{"compound": "LaMoN3", "space_group": "Ama2", "method": "a fit to the RPA's screening (on r²SCAN's bands)", "screening parameter μ [Å⁻¹]": 1.44}
{"compound": "CoBi3", "space_group": "P2_1/c", "system": "(021) facet", "method": "r²SCAN+rVV10", "surface formation energy [J/m^2]": 0.37}